Computed values

HSE gives hafnium germanate in Pmn21, #31 a calculated energy band gap of 3.70 eV.
r2SCAN+D4 predicts that tellurium disulfide in C2, #5 ((100) in-plane biaxial strain of +1.2%) has a calculated energy band gap of 1.37 eV.